Crystal	System	Functional	Remark	Result
C_Ru in RuSi(110) (CsCl type, Ru/Si termination, depth 0.2 Å)	C displaced from the lattice site after relaxation	rev-vdW-DF2	-	vertical position of C above the clean surface's outermost atoms -0.06 angstrom; deviation of the carbon atom from the regular lattice position 2.15 angstrom; shortest C–Si distance 1.80 angstrom; shortest C–Ru distance 2.12 angstrom; Bader net atomic charge Q(C) -1.75 e; maximum relaxation distance of any host atom 0.37 angstrom
substitutional C at the Ta site 1.2 Å below the Si-terminated TaSi2(10-12) surface	C displaced from the lattice site after relaxation	rev-vdW-DF2	metastable, as the impurity lies lower away from the site	vertical position of C above the clean surface's outermost atoms -0.55 angstrom; deviation of the carbon atom from the regular lattice position 2.18 angstrom; shortest C–Si distance 1.86 angstrom; shortest C–Ta distance 2.13 angstrom; Bader net atomic charge Q(C) -1.96 e; maximum relaxation distance of any host atom 1.11 angstrom
C_Ti defect 1.8 Å beneath the Si-terminated (111) surface of C54-TiSi2	indexed with a < b < c, C off-site after relaxation	rev-vdW-DF2	the clean surface is partly reconstructed	vertical position of C above the clean surface's outermost atoms 0.02 angstrom; deviation of the carbon atom from the regular lattice position 2.20 angstrom; shortest C–Si distance 1.85 angstrom; shortest C–Ti distance 2.14 angstrom; Bader net atomic charge Q(C) -2.31 e; maximum relaxation distance of any host atom 1.00 angstrom
substitutional C at the Ni site 0.7 Å below the Si-terminated NiSi2(111) surface	C displaced from the lattice site after relaxation	rev-vdW-DF2	-	vertical position of C above the clean surface's outermost atoms -1.27 angstrom; deviation of the carbon atom from the regular lattice position 0.83 angstrom; shortest C–Si distance 1.90 angstrom; Bader net atomic charge Q(C) -2.55 e; maximum relaxation distance of any host atom 0.78 angstrom
substitutional C atom in the top layer of Ru(0001)	C displaced from the lattice site after relaxation	rev-vdW-DF2	metastable, as the impurity lies lower away from the site	vertical position of C above the clean surface's outermost atoms -0.53 angstrom; deviation of the carbon atom from the regular lattice position 1.33 angstrom; shortest C–Ru distance 1.99 angstrom; Bader net atomic charge Q(C) -0.67 e; maximum relaxation distance of any host atom 0.15 angstrom
substitutional C on one Al site 5.3 Å below the Al-terminated Al3Ta(110) surface	C displaced from the lattice site after relaxation	rev-vdW-DF2	-	vertical position of C above the clean surface's outermost atoms -5.30 angstrom; deviation of the carbon atom from the regular lattice position 2.21 angstrom; shortest C–Al distance 1.96 angstrom; shortest C–Ta distance 2.05 angstrom; Bader net atomic charge Q(C) -2.46 e; maximum relaxation distance of any host atom 0.20 angstrom
substitutional C on one Al site 4.0 Å below the Al-terminated Al3Ti(110) surface	C displaced from the lattice site after relaxation	rev-vdW-DF2	-	vertical position of C above the clean surface's outermost atoms -2.57 angstrom; deviation of the carbon atom from the regular lattice position 1.91 angstrom; shortest C–Ti distance 2.01 angstrom; shortest C–Al distance 2.09 angstrom; Bader net atomic charge Q(C) -2.35 e; maximum relaxation distance of any host atom 0.18 angstrom
C in place of one Rh atom 3.7 Å below the Rh(100) surface	C relaxes off the site	rev-vdW-DF2	-	vertical position of C above the clean surface's outermost atoms -3.72 angstrom; deviation of the carbon atom from the regular lattice position 1.86 angstrom; shortest C–Rh distance 1.97 angstrom; Bader net atomic charge Q(C) -0.46 e; maximum relaxation distance of any host atom 0.10 angstrom
single C impurity on a subsurface Co site 1.9 Å deep in ferromagnetic Co(0001)	C displaced from the lattice site after relaxation	rev-vdW-DF2	-	vertical position of C above the clean surface's outermost atoms -2.81 angstrom; deviation of the carbon atom from the regular lattice position 1.53 angstrom; shortest C–Co distance 1.82 angstrom; Bader net atomic charge Q(C) -0.71 e; change in the slab's magnetic moment -3.4 μB; maximum relaxation distance of any host atom 0.09 angstrom
C substituting for one Ti atom at a depth of 0.2 Å in Si/Ti-terminated Ti5Si3(0001)	C displaced from the lattice site after relaxation	rev-vdW-DF2	-	vertical position of C above the clean surface's outermost atoms -1.41 angstrom; deviation of the carbon atom from the regular lattice position 2.26 angstrom; shortest C–Ti distance 2.05 angstrom; Bader net atomic charge Q(C) -1.65 e; maximum relaxation distance of any host atom 0.39 angstrom
C in a subsurface interstitial site of stepped Mo(321)	C areal density 1.8 nm⁻², energetically preferred site between 2.15 and 4.3 Å deep	rev-vdW-DF2	-	vertical position of C above the clean surface's outermost atoms -5.20 angstrom; shortest C–Mo distance 1.96 angstrom; Bader net atomic charge Q(C) -1.39 e
C in place of one Co atom 4.1 Å below the Al/Co-terminated CoAl(110) surface	C relaxes off the site	rev-vdW-DF2	-	vertical position of C above the clean surface's outermost atoms -3.43 angstrom; deviation of the carbon atom from the regular lattice position 0.97 angstrom; shortest C–Co distance 1.89 angstrom; shortest C–Al distance 2.08 angstrom; Bader net atomic charge Q(C) -1.92 e; maximum relaxation distance of any host atom 0.09 angstrom